c-In2O3, cadmium replacing indium, charge +1, spin 1, on the In site with 6 O at a mean 2.19 Å, about C2 symmetry, nucleus: In with 6 O at 2.12 to 2.29 Å, 2.29 Å from the atom with the most spin, mean of 2 alike by PBEsol on HSE06 geometries (remark: a lower, rearranged state exists) => ¹¹⁵In nuclear quadrupole coupling constant 165 MHz, spin density integrated over the atom's Voronoi cell -0.004 electrons
InGaZnO4 (No. 10), complex of nitrogen replacing oxygen and a vacant indium site, Ga and Zn ordered in rows, charge -1, spin 1/2, on the In site with 6 O at a mean 2.19 Å and the O site with 1 Ga and 3 In at a mean 2.15 Å, about C1 symmetry, nucleus: In with 5 O at 2.03 to 2.18 Å, 3.34 Å from the atom with the most spin by r2SCAN on HSE06 geometries (remark: this charge is never the stable one) => ¹¹⁵In nuclear quadrupole coupling constant 351 MHz, spin density integrated over the atom's Voronoi cell 0.004 electrons